DFT results

FrLi2Bi [Pmmn] | r²SCAN+rVV10 shifted to the HSE06 gap | refractive index n (λ → ∞): 2.75 | electronic dielectric constant: 7.58 | n(589 nm): 3.21 | long-wavelength Δn: 0.027 | Δn at 589 nm: 0.546 | energy at which direct absorption first reaches 1 per micrometre: 1.18 eV